When Sr₂CuO₂Cl₂ (I4/mmm) is calculated with DFT (r2SCAN), the shortest Cu–O distance is 1.98 angstrom, the shortest Sr–O distance is 2.60 angstrom and the shortest Cu–Cl distance is 2.88 angstrom.